We ran rev-vdW-DF2 on CH3C(C)CH3 on the (111) surface of rhodium and found that its minimum bond length from adsorbed-species carbon to surface rhodium is 1.97 Å and its d_max(C-C) within the adsorbate is 1.51 Å.
We ran ωB97M-V//ωB97X-D3(BJ) on the gas-phase dissociative ionization e⁻ + Sb(NH2) → Sb⁺ + NH2 + 2 e⁻ (remark: not checked against measurements; a ground state's spin is unsure; an atom's spin-orbit lowering may be too small) and found that its 0 K thermochemical limit for the reaction is 10.97 eV.
When gaseous GaMe(OH)2 is calculated with PBE0-D3(BJ), the dipole moment μ is 2.36 D, the highest occupied molecular orbital eigenvalue, ε_HOMO is -8.51 eV, the calculated ΔE_HOMO-LUMO is 7.74 eV, the zero-point correction is 166.2 kJ/mol, the standard molar entropy S°_m(298 K) is 341 J/(mol K) and the harmonic frequency of the strongest IR band is 335 cm^-1.
We ran r²SCAN+rVV10 on one CH4 molecule in SiOCN (amorphous, 11 at% H, model formula Si40O40N18C10H14) (at rest in the lowest-energy site of one cell, centered 2.79 Å from the nearest atom of the pristine glass, shortest H–H contact 2.25 Å) (remark: the glass is a bond-switching model) and found that its 13th highest harmonic vibrational wavenumber of the guest in the rigid glass is 130 cm^-1 and its 14th highest harmonic vibrational wavenumber of the guest in the rigid glass is 90 cm^-1.
We ran PBE0-D3(BJ)//ωB97X-D3(BJ) on the gas-phase dissociative electron attachment e⁻ + GeCl4(NHMe2) → GeCl3(NHMe2)⁻ (as loosely held pieces) + Cl (remark: not checked against measurements) and found that its 0 K thermochemical limit for the reaction is -0.01 eV.
When Ti substituting for Ni at the (101) twin boundary in MnP-type NiSi (substituting on the most open Ni site, one solute atom per 1.01 nm²) is calculated with r²SCAN (remark: not checked against measurements; the solute relaxes over 1 Å off that site), the E_seg relative to a substitutional site in bulk NiSi (negative if bound) is -1.37 eV.
We ran r²SCAN+rVV10//rev-vdW-DF2 on loss of one F atom from adsorbed AlCl3F to the surface, forming AlCl3* and F*, on Al-terminated Al3Ti(110) (remark: this method puts whole depositions too far uphill) and found that its ΔE_rxn (species adsorbed separately) is 0.00 eV.
We ran HSE06 on a H interstitial defect in ZnInGaO4 in R3m and found that its nearest-neighbour H–O distance, charge state +1 is 0.96 Å.
When the aqueous cleavage of the Si-C bond of Si(NH2)3-CH2SiH3 (a cluster model of SiCN) by HF (3 further explicit waters, etchant at 1 mol/L, associative path) is calculated with r²SCAN-D4/SMD//B3LYP-D4 (remark: this method missed its lab check; probably overstates the barrier, as another protonated group would leave first), the Gibbs free energy barrier at 25 °C (largest rise from the reactants or any preceding minimum, including off-path minima) is 122.2 kJ/mol and the log10 k (Eyring, per bond, k in s⁻¹, 25 °C, 1 M etchant) is -8.6.
When N on C's site next to O on C's site in 4H-SiC in P63mc (4H polytype, charge +1, on the C site with 4 Si at 1.89 Å, atom: Si with 1 O at 1.83 Å, 2 C at 1.87 Å and 1 Si at 2.41 Å, 1.8 Å from the defect) is calculated with HSE06 ΔSCF on r²SCAN geometries (remark: such values missed their lab check; the frozen core may make Si's shifts 10 to 20% too large), the Si 2p core-level shift relative to the same site in the perfect crystal is 1.02 eV and the Si 2p BE shift referenced to the mean over Si sites in the pristine host is 1.04 eV.
When thermal ALD of IrSi on Si-terminated IrSi(011) (axes b < a < c) from Ir(C2H4)2Cp, then SiHCl3, then H2 (doses: 10 Pa for 2 s then 100 Pa for 10 s then 100 Pa for 10 s, with 5 s purges) is calculated with a mean-field microkinetic model on r²SCAN+rVV10//rev-vdW-DF2 (worse than guessing on published processes) (remark: this model missed its lab check; growth from the precursor alone may be false; the model has no sink for the precursor's carbon, so any that stays limits growth; a dose's limit may be the assumed depth at some temperatures), the minimum temperature of the ALD window, scanned from 50 to 400 °C is 400 °C.
We ran PBEsol on cluster of 5 W atoms on Cu(111) (unreacted with the surface) (remark: the same calculation in r2SCAN+rVV10 missed its lab check) and found that its energy of the heaped or upright form less the flat-lying form is -0.48 eV.